Simulation summary

Task: estimate the HSE06 result for the (010) surface of Mn2TiS4 (C2/m) (4.9 Å film) (remark: doubtful).
Answer: calculated band gap 0.49 eV

Task: estimate the MS0 result for HfCoNiSi$_3$ (R3m).
Answer: density of states within about 0.4 eV of the Fermi level 0.369 states/eV per atom

Q: What does PET-MAD-S 1.6 (machine-learned potential) give for CaMgCu (P4/nmm)?
A: The shear modulus (Hill average) is 22.19 GPa, the Young's modulus (Hill average) is 56.32 GPa, the elastic constant C11 is 60.13 GPa, the elastic constant C12 is 34.25 GPa, the elastic constant C13 is 29.99 GPa and the elastic constant C33 is 57.45 GPa.

Q: What does PBEsol give for a neutral Ir vacancy (next to 10 Ir and 2 Mo) in MoIr7 (Fm-3m) (32-atom cell, Ir-rich) (remark: doubtful)?
A: The defect formation energy is 2.62 eV.

Task: estimate the r2SCAN result for Fe$_2$GaSi (P4/mmm).
Answer: density of states within about 0.4 eV of the Fermi level 0.767 states/eV per atom, spin polarisation near the Fermi level -17.78 % and largest spin moment on one atom 0.111 μB

Q: What does r2SCAN+SOC give for K$_2$Pd$_3$Te$_4$ (Fmmm)?
A: The hole mass (harmonic mean over directions) is 0.678 m_e.

Q: What does PBEsol give for EuS$_2$ (Immm)?
A: The energy of formation is -1.51 eV per atom.

Task: estimate the MACE-MPA-0 (machine-learned potential) result for Pt substituting for Fe in MnFeIrAl (R3m) (1 in 8).
Answer: substitution energy -0.98 eV

Q: What does PBEsol+DMFT give for Rb$_2$NbCl$_6$ (Fm-3m)?
A: The largest lasting moment of a d shell in the paramagnet is 0.915 μB and the largest instantaneous moment of a d shell is 1.593 μB.

Task: estimate the r2SCAN+D3(BJ) result for the point defect v$_{Te}^{×}$ in HfTiSe$_2$Te$_2$ (P-3m1) (simulation box of 54 atoms).
Answer: density of states within about 0.4 eV of the Fermi level 0.502 states/eV per atom

Q: What does r2SCAN give for the point defect v$_{Cs}^{×}$ (next to 7 Au) in Cs$_4$Au$_3$Ag (Pmm2) (32-atom cell, chemical potentials of the pure elements)?
A: The defect formation energy is 1.66 eV.

Q: What does r2SCAN+SOC give for the (001) surface of Ta2MoGe2Si4 (C2) (13.2 Å film)?
A: The work function is 4.17 eV.